DFT results

Q: What does GGA-PBE give for the (101) surface plane of tetragonal Cs2SnBr2I4 (space group #139) (20.5 Å thick)?
A: The valence band maximum below the vacuum level is 5.68 eV.

Task: estimate the LDA result for a sheet of Al4In2TeSe3S2 (remark: doubtful).
Answer: valence band maximum below the vacuum level 6.19 eV

Task: estimate the PBE+D3(BJ) result for the (010) surface plane of orthorhombic In3P2As (space group #44) (19.2 Å thick).
Answer: valence band maximum below the vacuum level 5.01 eV

Q: What does r²SCAN give for a two-dimensional (2D) nanosheet of rhombohedral MoSTe (space group #160) (1 layer thick) (remark: doubtful)?
A: The valence band maximum below the vacuum level is 6.06 eV.